Calculated properties

Task: estimate the r2SCAN result for WMoS2Se2 [P-6m2].
Answer: mean electron effective mass 0.63 electron masses

Task: estimate the PBEsol result for AuAg$_2$Cl$_3$ [Cmcm].
Answer: lattice constant a 4.119 Å, lattice constant b 21.18 Å, lattice constant c 5.810 Å, density 6.803 g/cm³ and mean distance to the nearest neighbour 2.561 Å

Task: estimate the PBE+D3 result for Sb2SSeTe [R3m, no. 160] (biaxially strained by +0.75% in the (0001) plane).
Answer: volume 28.3 Å³ per atom

As measured, unstrained SiC (alpha, wurtzite, P63mc) has an electron mass of 0.6 m_e (300 K).
Q: What does PBEsol give for 21R-SiC (uniaxial strain ε = -0.75% along [0001])?
A: The mean electron effective mass is 0.44 electron masses.

Q: What does PBE give for ordered AgBiSe$_{1.5}$S$_{0.5}$ [Imm2]?
A: The volume is 24.8 Å³ per atom.

Task: estimate the PBE result for a sheet of SnPt3S2Se6 (+1.6% uniaxial strain along a shortest lattice vector, other dimensions held).
Answer: energy relative to the unstrained cell 2.308 meV/atom and uniaxial stress, positive in tension 1.178 N/m

Task: estimate the r2SCAN result for YGaAl$_2$N$_4$ [P$\bar{4}$2m].
Answer: mean electron effective mass 0.25 electron masses

Q: What does PBE give for LaNi$_2$Si [R$\bar{3}$m]?
A: The formation energy is -0.62 eV per atom.